Computed values

formula, method, remark, result
the reaction CH3CCH* → CH3CC* + H* on Mo(110), harmonic transition-state theory on optB88-vdW//rev-vdW-DF2, the same calculation in rev-vdW-DF2 missed its lab check on barriers, "base-10 logarithm of the forward reaction rate constant in s⁻¹ at 200 °C 2.7; base-10 logarithm of the forward reaction rate constant in s⁻¹ at 300 °C 4.6; base-10 logarithm of the forward reaction rate constant in s⁻¹ at 400 °C 5.9; log₁₀(k_−1/s⁻¹), reverse step, per site with θ = 1 for each reacting adsorbate, T = 300 °C 3.4; log10 of the reaction probability per gas-surface collision at 300 °C 0.0"
the reaction CF2O* → CF2* + O* on Rh(111), harmonic transition-state theory on r2SCAN+rVV10//rev-vdW-DF2, the same calculation in rev-vdW-DF2 missed its lab check on barriers; the slab's lower magnetic state isn't used, "base-10 logarithm of the forward reaction rate constant in s⁻¹ at 200 °C 2.3; base-10 logarithm of the forward reaction rate constant in s⁻¹ at 300 °C 4.2; base-10 logarithm of the forward reaction rate constant in s⁻¹ at 400 °C 5.5; log₁₀(k_−1/s⁻¹), reverse step, per site with θ = 1 for each reacting adsorbate, T = 300 °C 3.0; log10 of the reaction probability per gas-surface collision at 300 °C -5.5"
the reaction SiCl2CH3* → SiClCH3* + Cl* on Ni(111), harmonic transition-state theory on rev-vdW-DF2, this method missed its lab check on barriers, "base-10 logarithm of the forward reaction rate constant in s⁻¹ at 200 °C 12.6; base-10 logarithm of the forward reaction rate constant in s⁻¹ at 300 °C 12.6; base-10 logarithm of the forward reaction rate constant in s⁻¹ at 400 °C 12.6; log₁₀(k_−1/s⁻¹), reverse step, per site with θ = 1 for each reacting adsorbate, T = 300 °C 7.7"
c-[CH(O)CHCHCHCHCH]* + O* → c-[CCHCH(O)CHCHCH]* + OH* on Ir(111), harmonic transition-state theory on rev-vdW-DF2, this method missed its lab check on barriers, "200 °C forward rate constant per site at unit coverages, log10(k/s⁻¹) -3.5; 300 °C forward rate constant per site at unit coverages, log10(k/s⁻¹) -0.5; 400 °C forward rate constant per site at unit coverages, log10(k/s⁻¹) 1.6; log₁₀(k_−1/s⁻¹), reverse step, per site with θ = 1 for each reacting adsorbate, T = 300 °C 5.6"
the reaction Mo(NH2)(CO)* → Mo(NH)(CO)* + H* on Mo/N-terminated β-Mo2N(001), harmonic transition-state theory on RPBE//rev-vdW-DF2, -, "base-10 logarithm of the forward reaction rate constant in s⁻¹ at 200 °C -1.9; base-10 logarithm of the forward reaction rate constant in s⁻¹ at 300 °C 0.7; base-10 logarithm of the forward reaction rate constant in s⁻¹ at 400 °C 2.6; log₁₀(k_−1/s⁻¹), reverse step, per site with θ = 1 for each reacting adsorbate, T = 300 °C 1.4"
the reaction CH3CH2CH2* → CH3CH2CH* + H* on N/Ti-terminated TiN(100), harmonic transition-state theory on r2SCAN+rVV10//rev-vdW-DF2, the same calculation in rev-vdW-DF2 missed its lab check on barriers, "base-10 logarithm of the forward reaction rate constant in s⁻¹ at 200 °C -9.4; base-10 logarithm of the forward reaction rate constant in s⁻¹ at 300 °C -5.7; base-10 logarithm of the forward reaction rate constant in s⁻¹ at 400 °C -3.1; log₁₀(k_−1/s⁻¹), reverse step, per site with θ = 1 for each reacting adsorbate, T = 300 °C 6.1"
dissociation of cyclo[CH(SiI)CHCHCHCH]* into cyclo[CH(Si)CHCHCHCH]* and I* on Sc/Si-terminated ScSi(010) (c < a < b setting), harmonic transition-state theory on optB88-vdW//rev-vdW-DF2, "the same calculation in rev-vdW-DF2 missed its lab check on barriers; the path may rise further; a lower path, on which other bonds change too, may exist; the barrier may be far too high, as the path may not begin at the reactant's lowest pose; only an estimate, as no saddle converged", base-10 logarithm of the forward reaction rate constant in s⁻¹ at 200 °C 4.3; base-10 logarithm of the forward reaction rate constant in s⁻¹ at 300 °C 5.6; base-10 logarithm of the forward reaction rate constant in s⁻¹ at 400 °C 6.5
elementary step CCC* + * → C2* + C* on Ru(10-15), harmonic transition-state theory on rev-vdW-DF2, this method missed its lab check on barriers, "base-10 logarithm of the forward reaction rate constant in s⁻¹ at 200 °C 3.4; base-10 logarithm of the forward reaction rate constant in s⁻¹ at 300 °C 5.1; base-10 logarithm of the forward reaction rate constant in s⁻¹ at 400 °C 6.3; log₁₀(k_−1/s⁻¹), reverse step, per site with θ = 1 for each reacting adsorbate, T = 300 °C -3.4"
the reaction SiI2CH2CHCH2* → CH2CHCH2* + SiI2* on Si-terminated PtSi(011) (axes b < a < c), harmonic transition-state theory on RPBE//rev-vdW-DF2, "a lower path, on which other bonds change too, may exist", "base-10 logarithm of the forward reaction rate constant in s⁻¹ at 200 °C 3.0; base-10 logarithm of the forward reaction rate constant in s⁻¹ at 300 °C 5.0; base-10 logarithm of the forward reaction rate constant in s⁻¹ at 400 °C 6.4; log₁₀(k_−1/s⁻¹), reverse step, per site with θ = 1 for each reacting adsorbate, T = 300 °C 7.2"
reaction (Cp)* → cyclo[CCHCHCHCH]* + H* on Ni/Si-terminated NiSi(010) (axes b < a < c), harmonic transition-state theory on rev-vdW-DF2, this method missed its lab check on barriers; a much lower path may exist, "base-10 logarithm of the forward reaction rate constant in s⁻¹ at 200 °C -0.6; base-10 logarithm of the forward reaction rate constant in s⁻¹ at 300 °C 2.1; base-10 logarithm of the forward reaction rate constant in s⁻¹ at 400 °C 3.9; log₁₀(k_−1/s⁻¹), reverse step, per site with θ = 1 for each reacting adsorbate, T = 300 °C 2.9"
the reaction SiCl3CH3* → SiCl2CH3* + Cl* on Si-terminated hexagonal MoSi2(10-11), harmonic transition-state theory on r2SCAN+rVV10//rev-vdW-DF2, the same calculation in rev-vdW-DF2 missed its lab check on barriers, "base-10 logarithm of the forward reaction rate constant in s⁻¹ at 200 °C 1.6; base-10 logarithm of the forward reaction rate constant in s⁻¹ at 300 °C 3.4; base-10 logarithm of the forward reaction rate constant in s⁻¹ at 400 °C 4.7; log₁₀(k_−1/s⁻¹), reverse step, per site with θ = 1 for each reacting adsorbate, T = 300 °C -3.0; log10 of the reaction probability per gas-surface collision at 300 °C -8.9"
"loss of one H atom from adsorbed CH3NHCH2 to the Cu(111) surface, leaving CH3NHCH* and H*", harmonic transition-state theory on rev-vdW-DF2, this method missed its lab check on barriers, "base-10 logarithm of the forward reaction rate constant in s⁻¹ at 200 °C 4.6; base-10 logarithm of the forward reaction rate constant in s⁻¹ at 300 °C 6.2; base-10 logarithm of the forward reaction rate constant in s⁻¹ at 400 °C 7.4; log₁₀(k_−1/s⁻¹), reverse step, per site with θ = 1 for each reacting adsorbate, T = 300 °C 8.0"
*CH3N(CH)CH3 + *O → *CH3N(C)CH3 + *OH on W(110), harmonic transition-state theory on RPBE//rev-vdW-DF2, -, "200 °C forward rate constant per site at unit coverages, log10(k/s⁻¹) 1.5; 300 °C forward rate constant per site at unit coverages, log10(k/s⁻¹) 3.6; 400 °C forward rate constant per site at unit coverages, log10(k/s⁻¹) 5.0; log₁₀(k_−1/s⁻¹), reverse step, per site with θ = 1 for each reacting adsorbate, T = 300 °C 9.1"